Computed values

At the DFT-PBEsol level, K$_4$CdAsP in R3m, No. 160 shows a bulk modulus of 17 GPa.

According to PBE+D3(BJ), a (11$\bar{2}$0)-oriented surface of ordered In$_{0.5}$Ga$_{0.5}$N in P3m1, No. 156 (10.1 Å thick layer) has an ionization energy of 5.38 eV.

According to DFT-r2SCAN, the (110) surface of PtCuAl4 in Cmme (8.9 Å film) has a work function of 4.56 eV.

According to r2SCAN+rVV10, the (001) surface of AuSb2 in Pa-3 (6.7 Å film) has a work function of 4.69 eV.